Computed values

## monoclinic P21/c ZrO2 with 6.25% cation-site Ca doping and 3.12% of O sites vacant for charge compensation, film constrained in plane to the (001) net of the polar phase, biaxially strained by 0%, own lowest-energy orientation, alloy modeled by one Zr30Ca2O62 SQS
HSE06 on r2SCAN+rVV10 geometries results
remark: not checked against measurements; the polar phase is strongly distorted
offset of the highest occupied level from that of the polar Pca2_1 film, aligned at the anions: -0.09 eV
CBM relative to the polar Pca21 film's CBM, anion-aligned: -0.45 eV